Calculated properties

Task: estimate the DFT (r2SCAN) result for ZrPtCuSn (F-43m).
Answer: formation energy -0.57 eV per atom

Q: What does DFT (r2SCAN) give for Hg2 S1 Te2 Zn1 (Cm, monoclinic)?
A: The formation energy is -0.35 eV per atom.